Computed values

Task: estimate the r2SCAN result for HfV$_{2}$Co (#160).
Answer: maximum magnetic moment on an individual atom 1.46 μ_B, saturation magnetisation μ_0M_s 0.20 T and magnitude of the spin polarization at the Fermi level 19 %

Q: What does r2SCAN give for Nb$_{2}$CoC$_{2}$ (#139) (remark: the magnetic order is undecided)?
A: The magnetic moment per atom is 0.00 μ_B/atom.

Task: estimate the r2SCAN result for the (105) surface of PrMn2Si2 (I4/mmm).
Answer: WF 3.58 eV

Q: What does HSE06 give for TiF2 (P42/mnm)?
A: The calculated bandgap energy is 2.52 eV.

Q: What does r2SCAN give for LaMnN$_{2}$ (#5)?
A: The compression modulus is 127 GPa.

Q: What does PBEsol give for TiMnRu2Si2 (P-3m1)?
A: The average volume per atom is 12.3 A^3/atom.

Task: estimate the r2SCAN result for InTa$_{3}$N$_{6}$ (#12).
Answer: average volume per atom 13.2 A^3/atom

Q: What does PBEsol give for CrNbN (#129)?
A: The heat of formation is -0.89 eV per atom.

Task: estimate the PBEsol+DMFT at 600 K with a fixed double counting result for Mg2Fe2SnGe (P4mm) (double counting: fixed, bands: pbesol, kelvin: 600).
Answer: magnetic-ion character at the poorer band edge in DMFT, set to 0 if gapless or if a wide band determines the gap 0.00 %

Experimentally, CdTe (F-43m) has a shear modulus of 14.2 GPa. Experimentally, CdTe (phase not stated) has a bulk modulus of 42.4 GPa (298 K, adiabatic, from measured elastic constants). Experimentally, CdTe (zincblende, F-43m) has a Young's modulus of 37 GPa.
Task: estimate the HSE06 result for CdTe (#61).
Answer: B (HSE06) 36 GPa, HSE06 shear modulus G 13 GPa, Young's modulus E from the HSE06 hybrid functional 34 GPa, average speed of sound 1.71 km/s and G$_{min}$ 11.2 GPa

Q: What does r2SCAN+U give for Mn$_{2}$F$_{7}$ (#65)?
A: The maximum magnetic moment on an individual atom is 3.08 μ_B, the saturation magnetisation μ_0M_s is 0.00 T and the ferromagnetic stabilization energy relative to the lowest competing magnetic order is -5 meV per magnetic atom.

Q: What does r2SCAN+rVV10 give for Cu$_{2}$MgSnS$_{4}$ (#31)?
A: The heat of formation is -0.73 eV per atom.

Task: estimate the r2SCAN result for TiCrSn4 (P6222) (remark: with spin-orbit coupling).
Answer: energy above the convex hull of competing phases 81 meV per atom

Task: estimate the r2SCAN+rVV10 result for Cu3In2Sb4 (P3).
Answer: energy above the convex hull of competing phases 45 meV per atom, cohesive energy E$_{c}$ 3.25 eV per atom and Fermi-level density of states 0.18 per eV per atom

Task: estimate the r2SCAN+rVV10 result for BaZnTi2N4 (P4/nmm).
Answer: calculated minimum direct band gap 0.99 eV

Q: What does r2SCAN give for Pa$_{2}$CrSi$_{2}$ (#12)?
A: The heat of formation is -0.43 eV per atom.